When gaseous InH(NEtMe) (name: (ethylmethylamido)hydridoindium) is calculated with ωB97M-V//ωB97X-D3(BJ), the energy of the optimised cation relative to the vertically ionised molecule is -1.30 eV and the change in anion energy upon geometry optimization from the neutral structure is -0.50 eV.

We ran ωB97M-V//ωB97X-D3(BJ) on gaseous AlCl3(NMe3) (name: trichloro(trimethylamine)aluminium) and found that its cation relaxation energy, E(relaxed) − E(at neutral geometry), for a cation in loosely bound fragments is -1.30 eV.

When gaseous InCl2(SMe) (name: dichloro(methanethiolato)indium) is calculated with ωB97M-V//ωB97X-D3(BJ), the energy of the optimised cation relative to the vertically ionised molecule is -0.46 eV and the change in anion energy upon geometry optimization from the neutral structure is -1.34 eV.

We ran ωB97M-V//ωB97X-D3(BJ) on gaseous BaBr (name: barium monobromide) and found that its energy of the optimised cation relative to the vertically ionised molecule is 0.02 eV and its change in anion energy upon geometry optimization from the neutral structure is -0.08 eV.

We ran ωB97M-V//ωB97X-D3(BJ) on gaseous CHF2O (name: difluoromethoxy radical) and found that its ΔE for cation relaxation from the neutral equilibrium structure to a rearranged structure is -5.93 eV and its change in anion energy upon geometry optimization from the neutral structure is -0.61 eV.

When gaseous Nb(OEt)2 (name: diethoxoniobium) is calculated with ωB97M-V//ωB97X-D3(BJ), the energy of the optimised cation relative to the vertically ionised molecule is -0.12 eV and the change in anion energy upon geometry optimization from the neutral structure is -0.02 eV.

When gaseous SiPhCl2 (name: dichloro(phenyl)silicon) is calculated with ωB97M-V//ωB97X-D3(BJ), the energy of the optimised cation relative to the vertically ionised molecule is -1.17 eV and the change in anion energy upon geometry optimization from the neutral structure is -0.86 eV.

We ran ωB97M-V//ωB97X-D3(BJ) on gaseous Nb(vinyl)F4 (name: tetrafluoro(vinyl)niobium) and found that its energy of the optimised cation relative to the vertically ionised molecule is -1.23 eV and its change in anion energy upon geometry optimization from the neutral structure is -0.60 eV.

When gaseous Ir(thd)(CO) (name: carbonyl(2,2,6,6-tetramethyl-3,5-heptanedionato)iridium) is calculated with ωB97M-V//ωB97X-D3(BJ), the energy of the optimised cation relative to the vertically ionised molecule is -0.16 eV and the change in anion energy upon geometry optimization from the neutral structure is -0.45 eV.

We ran ωB97M-V//ωB97X-D3(BJ) on gaseous GeCl3(NSi2H6) (name: trichloro(disilylamino)germane) and found that its energy of the optimised cation relative to the vertically ionised molecule is -0.62 eV and its change in anion energy upon geometry optimization from the neutral structure is -1.56 eV.

When gaseous LiCl (name: lithium chloride) is calculated with ωB97M-V//ωB97X-D3(BJ), the energy of the optimised cation relative to the vertically ionised molecule is -0.28 eV and the change in anion energy upon geometry optimization from the neutral structure is -0.04 eV.

We ran ωB97M-V//ωB97X-D3(BJ) on gaseous MoO2Et (name: ethyldioxomolybdenum) and found that its energy of the optimised cation relative to the vertically ionised molecule is -0.17 eV and its anion energy change on relaxation from the neutral geometry (with rearrangement) is -1.30 eV.

We ran ωB97M-V//ωB97X-D3(BJ) on gaseous BH2Et (name: ethylborane) and found that its energy of the optimised cation relative to the vertically ionised molecule is -1.13 eV.

We ran ωB97M-V//ωB97X-D3(BJ) on gaseous BiF (name: bismuth monofluoride) and found that its energy of the optimised cation relative to the vertically ionised molecule is -0.07 eV and its change in anion energy upon geometry optimization from the neutral structure is -0.07 eV.

We ran ωB97M-V//ωB97X-D3(BJ) on gaseous ReH (name: rhenium monohydride) and found that its energy of the optimised cation relative to the vertically ionised molecule is 0.00 eV and its change in anion energy upon geometry optimization from the neutral structure is -0.08 eV.

When gaseous InH2Cl (name: chlorodihydridoindium) is calculated with ωB97M-V//ωB97X-D3(BJ), the energy of the optimised cation relative to the vertically ionised molecule is -0.40 eV and the change in anion energy upon geometry optimization from the neutral structure is -0.62 eV.

We ran ωB97M-V//ωB97X-D3(BJ) on gaseous SiHMe (name: hydrido(methyl)silicon) and found that its energy of the optimised cation relative to the vertically ionised molecule is -0.40 eV and its change in anion energy upon geometry optimization from the neutral structure is -0.05 eV.

We ran ωB97M-V//ωB97X-D3(BJ) on gaseous MoO3 (name: molybdenum trioxide) and found that its energy of the optimised cation relative to the vertically ionised molecule is -0.50 eV and its change in anion energy upon geometry optimization from the neutral structure is -0.21 eV.

When gaseous Cu(OH) (name: hydroxocopper) is calculated with ωB97M-V//ωB97X-D3(BJ), the energy of the optimised cation relative to the vertically ionised molecule is -0.03 eV and the change in anion energy upon geometry optimization from the neutral structure is -0.02 eV.

We ran ωB97M-V//ωB97X-D3(BJ) on gaseous TeHI (name: hydridoiodotellurium) and found that its energy of the optimised cation relative to the vertically ionised molecule is -0.01 eV and its change in anion energy upon geometry optimization from the neutral structure is -1.04 eV.

We ran ωB97M-V//ωB97X-D3(BJ) on gaseous nPrNH2 (name: propylamine) and found that its energy of the optimised cation relative to the vertically ionised molecule is -0.68 eV.

When gaseous GaCl2(StBu) (name: (tert-butanethiolato)dichlorogallium) is calculated with ωB97M-V//ωB97X-D3(BJ), the energy of the optimised cation relative to the vertically ionised molecule is -0.43 eV.

We ran ωB97M-V//ωB97X-D3(BJ) on gaseous MgH(NMe2) (name: (dimethylamido)hydridomagnesium) and found that its energy of the optimised cation relative to the vertically ionised molecule is -0.23 eV.

When gaseous TiCl4(PH3) (name: tetrachloro(phosphine)titanium) is calculated with ωB97M-V//ωB97X-D3(BJ) (remark: DFT may falsely share the charge between the ion's pieces), the cation relaxation energy, E(relaxed) − E(at neutral geometry), for a cation in loosely bound fragments is -0.82 eV.